At the r²SCAN level, BiAcO2Se (I4mm, No. 107) shows a density of 8.77 g/cm3, a decomposition energy (negative if stable) of 17 meV per atom and an E_coh of 5.00 eV/atom. According to r²SCAN, Ni2SnAs (nickel tin arsenide) (P-6m2, No. 187) has a density of 8.34 g/cm3, a decomposition energy (negative if stable) of 44 meV per atom, an E_coh of 4.10 eV/atom and a density of states at the Fermi level of 0.59 per eV per atom. In experiments on SnSe (Pnma), the density is 6.179 g/cm³ (273 K) and the cohesive energy is 619 kJ/mol, or 3.21 eV per atom (heats of formation). At the r²SCAN+rVV10 level, α-stannous selenide shows a density of 6.10 g/cm3, a decomposition energy (negative if stable) of 5 meV per atom and an E_coh of 3.56 eV/atom. At the r²SCAN level, the Ta-Cu-Ga compound TaCuGa (Cmcm, No. 63) shows a density of 12.27 g/cm3, a decomposition energy (negative if stable) of -6 meV per atom, an E_coh of 5.15 eV/atom and a density of states at the Fermi level of 0.32 per eV per atom. According to r²SCAN, RhLaSbO (P4/nmm, No. 129) has a density of 7.81 g/cm3, a decomposition energy (negative if stable) of -35 meV per atom, an E_coh of 5.74 eV/atom and a density of states at the Fermi level of 0.52 per eV per atom. According to r²SCAN, MgNb2O4 (magnesium niobium oxide) (Pm, No. 6) has a density of 5.81 g/cm3, a decomposition energy (negative if stable) of 21 meV per atom and an E_coh of 6.44 eV/atom. According to r²SCAN+D4, Hg3SiTe2F6 (P-3m1, No. 164) has a density of 7.09 g/cm3. As measured, Be2C (Fm-3m) has a density of 2.4 g/cm³ and a cohesive energy of 5.12 eV per atom (cubic, atomization energy from thermochemical data at 298 K). According to r²SCAN, Be2C (diberyllium carbide) (Fm-3m, No. 225) has a density of 2.46 g/cm3, a decomposition energy (negative if stable) of -273 meV per atom and an E_coh of 5.35 eV/atom. According to GGA-PBEsol, the Cu-In-Ga compound Cu3In2Ga (P6/mmm, No. 191) has a density of 7.93 g/cm3 and a density of states at the Fermi level of 0.32 per eV per atom. At the GGA-PBEsol level, AgGa (R-3m) shows a density of 8.88 g/cm3 and a density of states at the Fermi level of 0.34 per eV per atom. When MgO (Fm-3m) is measured, the density is 3.56 g/cm³ (periclase, synthetic). According to r²SCAN, rock-salt magnesium monoxide has a density of 3.58 g/cm3 and a decomposition energy (negative if stable) of -1559 meV per atom. At the r²SCAN level, LiLa2Ga (Fm-3m) shows a density of 5.35 g/cm3, an E_coh of 3.41 eV/atom and a density of states at the Fermi level of 0.814 per eV per atom. According to r²SCAN, the Hf-Mo-Tc compound Hf2MoTc (Fm-3m, No. 225) has a density of 12.99 g/cm3, a decomposition energy (negative if stable) of 134 meV per atom, an E_coh of 6.35 eV/atom and a density of states at the Fermi level of 1.33 per eV per atom. According to r²SCAN+rVV10, LiAlCl4 (P-42c) has a density of 1.96 g/cm3, a decomposition energy (negative if stable) of -6 meV per atom and an E_coh of 3.72 eV/atom. According to r²SCAN, TcO3 (technetium(VI) oxide) (Pm-3m, No. 221) has a density of 4.66 g/cm3, a decomposition energy (negative if stable) of 5 meV per atom, an E_coh of 5.14 eV/atom and a density of states at the Fermi level of 0.24 per eV per atom. At the r²SCAN level, the Th-Bi compound Th2Bi (I4/mmm, No. 139) shows a density of 11.62 g/cm3, an E_coh of 5.23 eV/atom and a density of states at the Fermi level of 0.721 per eV per atom. At the r²SCAN+rVV10 level, NaLi3S2 (P4/nmm) shows a density of 1.84 g/cm3, a decomposition energy (negative if stable) of 1 meV per atom and an E_coh of 3.48 eV/atom. When LiAlH4 (P21/c) is measured, the density is 0.917 g/cm³ (relative density) and the cohesive energy is 1472.7 kJ/mol (298.15 K, atomisation enthalpy at 298 K). At the r²SCAN level, LiAlH4 (lithium alanate) (I-4, No. 82) shows a density of 0.68 g/cm3, a decomposition energy (negative if stable) of 49 meV per atom and an E_coh of 2.60 eV/atom. According to r²SCAN, PbCs2B2O5 (C2, No. 5) has a density of 4.80 g/cm3, a decomposition energy (negative if stable) of 83 meV per atom and an E_coh of 5.19 eV/atom. According to r²SCAN+rVV10, PbCs2I2F2 (I4/mmm, No. 139) has a density of 5.47 g/cm3, a decomposition energy (negative if stable) of 65 meV per atom and an E_coh of 3.41 eV/atom. In the lab, BaCN2 (orthorhombic, Pn21a or Pnma) shows a density of 3.11 g/cm³ (single crystal, X-ray density, X-ray diffraction). At the r²SCAN+rVV10 level, BaCN2 (barium carbodiimide) (I4/mcm, No. 140) shows a density of 4.59 g/cm3, a decomposition energy (negative if stable) of -432 meV per atom and an E_coh of 5.87 eV/atom. In experiments on LiBF4 (orthorhombic), the density is 1.967 g/cm³. At the r²SCAN+rVV10 level, LiBF4 (lithium borofluoride) (Cc, No. 9) shows a density of 1.90 g/cm3, a decomposition energy (negative if stable) of 34 meV per atom and an E_coh of 5.08 eV/atom. According to r²SCAN+rVV10, CsInSe2 (cesium indium selenide) (I4/mcm, No. 140) has a density of 5.15 g/cm3, a decomposition energy (negative if stable) of 31 meV per atom and an E_coh of 3.33 eV/atom. Experimentally, Cr2UO6 (phase not stated) has a density of 7.31 g/cm³ (calculated from X-ray cell, powder X-ray diffraction). At the r²SCAN level, Cr2UO6 (chromium uranium oxide) (P-31m, No. 162) shows a density of 7.29 g/cm3, a decomposition energy (negative if stable) of -24 meV per atom and an E_coh of 6.09 eV/atom. At the r²SCAN level, AcRu4P12 (Im-3) shows a density of 6.23 g/cm3, a decomposition energy (negative if stable) of -8 meV per atom, an E_coh of 4.84 eV/atom and a density of states at the Fermi level of 0.26 per eV per atom. According to r²SCAN, CuAlSn2P4 (copper aluminum tin phosphide) (I-4, No. 82) has a density of 4.26 g/cm3, a decomposition energy (negative if stable) of -4 meV per atom and an E_coh of 3.72 eV/atom. At the GGA-PBEsol level, ThCo (Cmcm) shows a density of 12.26 g/cm3 and a density of states at the Fermi level of 0.64 per eV per atom. At the r²SCAN+rVV10 level, Ca2Ir2Ge (calcium iridium germanide) (Immm, No. 71) shows a density of 8.85 g/cm3, a decomposition energy (negative if stable) of 70 meV per atom, an E_coh of 5.34 eV/atom and a density of states at the Fermi level of 0.52 per eV per atom. According to r²SCAN, LiIO4 (lithium metaperiodate) (I-4, No. 82) (without spin polarization) has a density of 2.87 g/cm3 and an E_coh of 3.02 eV/atom. According to r²SCAN, KNa3Cl4 (Pm-3m) has a density of 2.08 g/cm3 and a decomposition energy (negative if stable) of 47 meV per atom. According to r²SCAN, MgIn2Cl4 (magnesium indium chloride) (Fd-3m, No. 227) has a density of 2.97 g/cm3, a decomposition energy (negative if stable) of 90 meV per atom and an E_coh of 3.07 eV/atom. According to rev-vdW-DF2, ZrCl (P-3m1) has a density of 4.79 g/cm3, a decomposition energy (negative if stable) of 50 meV per atom and a density of states at the Fermi level of 0.70 per eV per atom.